•Si≡(Ge,O,Si) dangling bond near the interface of the HfO2/SiO2/Si0.75Ge0.25(001) stack with the Si0.75Ge0.25 strained to Si, 0.6 Å into the Si0.75Ge0.25 from interface 1, the upper (001) face of Si0.75Ge0.25 against SiO2, total charge 0, reaction: Si-H + H′2 → Si-H′ + HH′ by HISS (remark: one path at one site in one model; an end point may not be fully relaxed; more than one step, with one saddle converged; the same calculation in HSE06 missed its lab check) → transition-state energy ETS referenced to the isolated neutral passivated dangling bond and H2(g) 2.54 eV
substitutional Be on the Al site at the 180° domain wall lying in the (21-30) plane of wurtzite AlN, IDB* model, kink interval 2½ cells, step mechanism: kink motion, charge: -1, wall area per defect: 82 Å² by r2SCAN+rVV10 (remark: not checked against measurements; uncorrected for its images' field, which can attract the wall) → energy of attraction between the defect and the domain wall (negative if they repel) 0.155 eV, abs(E_domain 1 − E_domain 2) of the defect 0.000 eV
RhCl(PF3)2 + AlH3 → RhH(PF3)2 + AlH2Cl (gas-phase ligand exchange) by PBE0-D3(BJ)//ωB97X-D3(BJ) (remark: not checked against measurements) → enthalpy of reaction at 298 K -67.0 kJ/mol
clean (110) surface of molybdenum, H2O adsorbed on a full inhibitor layer of 3-hexyne (bound by hexyne → C6H9* + ½ H2; 3.3 per nm²), A = 1.54 nm² per cell by transition-state theory on rev-vdW-DF2//r2SCAN+rVV10 (remark: r2SCAN+rVV10 missed its lab check on layers' densities and losses) → log10 of the molecular desorption rate constant in s⁻¹ at 150 °C 12.8